r²SCAN gives the (2 2 1) surface of simple cubic barium bismuthate (remark: perhaps lowered by a distortion) a surface energy of 0.61 J/m².
r²SCAN predicts that the (1 5 1) surface of orthorhombic Cu4Pd in Cmmm, #65 has a surface energy of 1.54 J/m².
r²SCAN gives the (1 0 1) surface of tetragonal Ga4Ti2Zr in I4/mmm, #139 a surface energy of 1.54 J/m².
r²SCAN+rVV10 gives the (2 1 1) surface of tetragonal ordered Mg0.5Hg0.5GeP2 in I-4, #82 a surface energy of 0.89 J/m².
r²SCAN gives the (1 0 1) surface of monoclinic PtNiGe2 in P2_1/m, #11 (spin-paired calculation) a surface energy of 1.30 J/m².
r²SCAN predicts that the (221) surface of Tl3NbSe4 in I-43m (remark: perhaps lowered by a distortion) has a surface energy of 0.23 J/m².
r²SCAN predicts that the (10-2) surface of Pd5Se4 in P21/c has a surface energy of 0.55 J/m².
r²SCAN predicts that the (110) surface of Nb5Al in Cmmm has a surface energy of 2.34 J/m².